Simulation summary

Calculations on La5As4Br in I4/m with r2SCAN+rVV10 yield a formation energy of -1.86 eV per atom.

With HSE06, we obtain for LiSnI3 in R-3 a formation energy of -0.83 eV per atom.

With r2SCAN, we obtain for HfZr2N in Cmc21 a formation energy of -1.04 eV per atom.

Calculations on ordered TiSb0.5P0.5 in P6_3/mmc with PBEsol yield a formation energy of -0.99 eV per atom.

Calculations on NiMoTi3 in R3m with r2SCAN yield a formation energy of -0.15 eV per atom.

Calculations on Sc5AsS5 in C2/m with r2SCAN yield a formation energy of -2.10 eV per atom.

Calculations on K2Ga3 in I4/mmm with r2SCAN yield a formation energy of -0.23 eV per atom.

With r2SCAN, we obtain for TiB in Pnma a formation energy of -0.89 eV per atom. Experimentally, it has a formation enthalpy of -160.25 kJ/mol (298 K).